Calculated properties

| Formula | Symmetry | Case | Functional | Remark | Result | observed |
|---|---|---|---|---|---|---|
| AlRu3YSb | P-6m2 | - | vdW-DF-C09 | - | spin polarisation near the Fermi level -2.16 %; largest spin moment on one atom 0.122 μB | - |
| FeCu4S5 | I-4 | - | BEEF-vdW | - | volume 18.2 Å³ per atom | - |
| TiScNa2O4 | P2/m | - | r2SCAN | - | density 3.762 g/cm³; mean distance to the nearest neighbour 2.164 Å; lattice constant a 5.376 Å; lattice constant b 3.089 Å; lattice constant c 5.680 Å; β of the conventional cell 108.4 ° | - |
| baddeleyite-type TiO2 | P21/c | +1% uniaxial strain along [010] | r2SCAN | - | hole mass (harmonic mean over directions) 1.290 m_e; energy relative to the unstrained cell 0.849 meV/atom; uniaxial stress, positive in tension 3.015 GPa | unstrained TiO2 (anatase, I41/amd): hole mass = 0.8 m_e |
| Al3Ba7O2 | Cmmm | - | PBEsol | - | volume 30.9 Å³ per atom | - |
| AuMgSrSi2 | I-4m2 | - | AM05 | - | lowest optical phonon at the zone centre (negative if imaginary) 93.51 cm⁻¹ | - |
| VNb3O8 | Pmmm | uniaxial [100] strain of -1.6% | SevenNet-l3i5 (machine-learned potential) | - | volume 12.0 Å³ per atom | - |
| Zn3NaCsO4 | Cm | - | r2SCAN | - | formation energy -1.57 eV per atom | - |
| SrLi2GeSe4 | I-42m | - | PBEsol | - | theoretical band gap 1.12 eV | - |
| Pt14CrNb | P-1 | - | vdW-DF-C09 | - | theoretical band gap 0.00 eV | - |
| In2Co | Fm-3m | - | r2SCAN | doubtful: a missing or small moment may come from starting with too little spin, or none | density of states within about 0.2 eV of the Fermi level 0.776 states/eV per atom; mean Fermi velocity 5.352 10⁵ m/s; shear modulus (Hill average) 40.64 GPa; Young's modulus (Hill average) 107.0 GPa; elastic constant C11 159.9 GPa; elastic constant C12 65.41 GPa | - |
| MgCoV2 | F-43m | - | r2SCAN | - | density of states within about 0.2 eV of the Fermi level 0.213 states/eV per atom; mean Fermi velocity 2.000 10⁵ m/s; spin polarisation near the Fermi level -17.61 %; largest spin moment on one atom 2.175 μB | - |
| KInBiH | P3m1 | - | r2SCAN50 | - | volume 28.5 Å³ per atom | - |
| HfY4N5 | I4/m | - | r2SCAN | - | density of states within about 0.2 eV of the Fermi level 0.136 states/eV per atom | - |
| Ba4O3 | R-3m | at 4 GPa | MACE-MPA-0 (machine-learned potential) | - | volume 24.8 Å³ per atom | - |
| LaMoO4 | I41/a | - | r2SCAN | - | largest spin moment on one atom 0.762 μB | - |
| PbPd6Bi | Amm2 | - | PBEsol | - | density of states within about 0.4 eV of the Fermi level 0.443 states/eV per atom; energy relative to the P4/mmm order -0.205 meV/atom | - |
| Mn4ZnGaN2 | P-6m2 | - | PBEsol+DMFT | - | theoretical band gap 0.00 eV | - |
| Co3Re | P6_3/mmc | - | PBEsol | - | formation energy -0.05 eV per atom | - |
| AlPdMg2 | P4/mmm | - | EAM (force field) | doubtful: it relaxed to a cell whose proportions differ from the given one's by over 8% | volume 18.5 Å³ per atom | - |
| Sn3Gd | P4/mmm | uniaxial [110] strain of -0.5% | PBEsol | - | magnetic moment 0.00 μB per atom | - |
| Zn2SnAs3 | Cm | Imm2 order | r2SCAN | - | density of states within about 0.4 eV of the Fermi level 0.387 states/eV per atom; energy relative to the Cc order 0.660 meV/atom | - |
| NbHf3Se8 | P-6m2 | - | HSE06+D3(BJ) | doubtful: it includes the strain energy of another functional's geometry | formation energy -1.23 eV per atom | - |
| ZrLaN2 | P4/mmm | - | r2SCAN | - | density of states within about 0.2 eV of the Fermi level 0.275 states/eV per atom; mean Fermi velocity 7.548 10⁵ m/s; shear modulus (Hill average) 106.2 GPa; Young's modulus (Hill average) 266.0 GPa; elastic constant C11 299.3 GPa; elastic constant C12 133.8 GPa | - |
| Ni3Au3Co | Imm2 | - | PBEsol | - | volume 13.3 Å³ per atom | - |
| CuCaOSe | P4/nmm | - | LDA | - | density of states within about 0.2 eV of the Fermi level 0.865 states/eV per atom | - |
| Zr2HfSe6 | P-31c | +2% (0001) biaxial strain, out-of-plane dimension fixed | rev-vdW-DF2 | - | electron effective mass 0.52 electron masses | - |
| PbGe3Te4 | Pm-3m | - | PBEsol | - | theoretical band gap 0.00 eV | - |
| AgHg2Sb | Amm2 | - | PET-MAD-S 1.6 (machine-learned potential) | doubtful; without LO-TO splitting | highest zone-center phonon 170 cm⁻¹ | - |
| Sc2AsTe | R-3m | uniaxial [11-20] strain of +2% | CHGNet 0.3.0 (machine-learned potential) | - | energy relative to the unstrained cell 1.025 meV/atom; uniaxial stress, positive in tension 0.676 GPa | - |
| TiSnBr6 | C2/m | - | r2SCAN+D3(BJ) | - | theoretical smallest direct gap 0.790 eV | - |
| Ga4AuPdTi2 | Amm2 | - | r2SCAN | - | formation energy -0.42 eV per atom | - |